According to r²SCAN+rVV10 shifted to the HSE06 gap, MgHg$_2$S$_3$ (magnesium mercury sulfide) (Imm2) has a calculated E$_{onset}$ − E$_g$ of 0.07 eV, a lowest photon energy with direct absorption coefficient α$_{dir}$ ≥ 10 μm⁻¹ of 2.75 eV, a direct optical absorption coefficient α at λ = 589 nm of 6.0 per μm and an ideal solar cell efficiency for a 0.5 μm thick absorber with direct absorption only of 29.1 %.